First-principles data

* RhPd (space group P-3m1), (10-10) surface, 9.4 Å film: r2SCAN surface energy per unit area 1.81 J/m²
* CaAgGa4 (space group C2/m), (001) surface, 15.5 Å film: r2SCAN surface energy per unit area 0.99 J/m²
* MnTaTe2, neutral Mn-site vacancy in a sheet, relative to the pure elements, supercell of 32 atoms: r2SCAN (remark: doubtful: it includes the strain energy of another functional's geometry) defect formation enthalpy ΔH_f -0.46 eV
* ordered PbZr0.5Ti0.5O3 (space group P4mm, no. 99): PBEsol computed widest band gap in the vicinity of the Fermi level 1.679 eV, computed electronic gap between occupied and empty levels 1.679 eV